{"compound": "CsMnBr3", "space_group": "P63/mmc", "method": "HSE06", "remark": "not the ground state", "theoretical band gap [eV]": 3.88}
{"compound": "Y2SnC", "space_group": "P63/mmc", "system": "(10-10) face, 12.4 Å thick film", "method": "WC", "theoretical band gap [eV]": 0.00}
{"compound": "BaB6", "space_group": "Pm-3m", "method": "HSE06", "theoretical band gap [eV]": 0.39}
{"compound": "Pd3InSn2", "space_group": "Cmcm", "system": "(100) face, 12.2 Å thick film", "method": "HISS", "theoretical band gap [eV]": 0.00}